Calculated properties

Crystal  Space group  System  Method  Remark  Result
H in the core of the Σ13 (510)[001] STGB in FCC Cu  -  1.02 solute atoms per nm²  r2SCAN  this method missed its lab check  lowest segregation energy E_seg,min with respect to the most stable solute site in bulk Cu (negative if bound) -0.29 eV
loss of one Cl atom from adsorbed RuCl(CO) to the Al/Ru-terminated RuAl(110) surface, leaving Ru(CO)* and Cl*  -  -  r2SCAN+rVV10//rev-vdW-DF2  the same calculation in rev-vdW-DF2 missed its lab check; the slab's lower magnetic state isn't used  activation energy (Ea) relative to the adsorbed reactant state 0.62 eV
wurtzite ZnO  P63mc  N on O's site next to S on O's site, charge +2, spin 1/2, about C1 symmetry, nucleus: Zn with 3 O at 1.95 to 1.97 Å and 1 N at 2.05 Å, 2.05 Å from the atom with the most spin  PBEsol on HSE06 geometries  -  zinc-67 nuclear quadrupole coupling constant (NQCC) 14.2 MHz; atomic spin population (Voronoi partitioning) 0.009 electrons
monoclinic O2Zr  -  N_{i}, net spin 1 μB at charge +4 and 0 μB at charge +3, in a metastable form at charge +3  r2SCAN + one-dimensional multiphonon theory with HSE06 coupling  one charge is never the lowest (negative U); from an extrapolated curve; other routes probably dominate; such values missed their lab check badly, and real capture can be far faster  σn(T = 300 K) for direct multiphonon capture of an electron at a defect of charge +4 2.5e-22 cm²
4H-CSi  P6_3mc  (Ge_{Si} + B_{C}) complex, 4H polytype, charge +1, spin 1, on the hexagonal site of Si and the quasi-cubic site of C, about C1 symmetry  DD-PBE0 on HSE06 geometries  the ground state is unsure  total boron spin population 0.50 electrons; total carbon spin population 1.17 electrons; total germanium spin population 0.08 electrons; total silicon spin population 0.25 electrons
hydroxylated monoclinic HfO2(-111) surface bearing 2.3 terminal OH and 2.3 bridging OH per nm²  -  reaction O-TaCl4* + H2O → O-TaCl3(OH)* + HCl (co-reactant's ligand exchange; following O-H* + TaCl5 → O-TaCl4* + HCl; the grafted Ta is bonded to two O of the surface), 1.31 nm² cell  HSE06-D3(BJ)//r2SCAN+rVV10  the reference surface relaxed to a lower form; the surface rearranged as it relaxed  theoretical band gap of the thin slab before the reaction step (surface states included) 4.40 eV; pre-reaction HOMO level of the slab relative to E_vac -8.18 eV; pre-reaction slab LUMO (vs. vacuum) -3.79 eV; theoretical electronic gap of the thin slab model with its surface states following the reaction and release of any volatile product 4.77 eV; highest occupied level of the slab relative to the vacuum level after the reaction and removal of any gaseous product -7.99 eV; lowest unoccupied eigenvalue of the final-state slab (E_vac = 0, any gas-phase product removed) -3.22 eV
α-cristobalite SiO2(101) with 4.9 single silanols per nm²  -  band of the O-H stretch of weakly hydrogen-bonded OH bonded to Si (the higher in wavenumber of 2 such; 2 modes per cell) at the reacting site before the step O-SiMe3* + Al2Me6 → O-Al2Me5* + SiMe4 (earlier: SiMe3(NMe2) binds at O-H and loses NMe2 as HNMe2), 1.6 nm² cell  PBEsol  -  mean bond distance of the stretching bonds 0.980 Å
amorphous phase of In-Ga-Zn-O with 2:3:1 cation stoichiometry  -  O atom (neighbours Zn at 1.96 Å (which has 4 O), Zn at 2.02 Å (4 O), In at 2.15 Å (5 O), In at 2.20 Å (5 O)), defect-free, quenched sample 1, 1 eV broadening, energy scale calibrated to ZnO's measured peak  r2SCAN with a full core hole  not checked against measurements; a learned potential made the glass  σ_peak (O K-edge absorption, 1st of 3 peaks) 0.89 Mb; σ_peak (O K-edge, 2nd of 3 peaks) 1.01 Mb; O K-edge XANES intensity at the top of peak 3 of 3 (as a cross section) 0.50 Mb